Calculated properties

bare TiN(100), bis(cyclopentadienyl)dihydridomolybdenum adsorbed, 1.16 nm² cell; r2SCAN+rVV10 (remark: crowded by its periodic images; the adsorbed molecule has a nearly broken bond); minimum interatomic distance between Mo of the adsorbed molecule and N of the substrate surface 2.15 Å; minimum interatomic distance between C of the adsorbed molecule and Ti of the substrate surface 2.34 Å; minimum interatomic distance between H of the adsorbed molecule and Ti of the substrate surface 1.98 Å; maximum Mo-C bond elongation upon adsorption 103 %; adsorbate net charge from Bader analysis -0.88 e
AlN(0001), with NH2 on three in four of the top Al atoms and NH3 on the rest, MoF6 adsorbed, 1.00 nm² cell; r2SCAN+rVV10 (remark: includes a surface proton's move; the polar slab has an unscreened field); minimum interatomic distance between Mo of the adsorbed molecule and N of the substrate surface 1.79 Å; minimum interatomic distance between F of the adsorbed molecule and H of the substrate surface 1.56 Å; maximum Mo-F bond elongation upon adsorption 14 %; adsorbate net charge from Bader analysis -1.07 e